Simulation summary

crystal, symmetry, method, formation energy per atom [eV atom⁻¹]
WIrCo2, Cmcm, r2SCAN, -0.11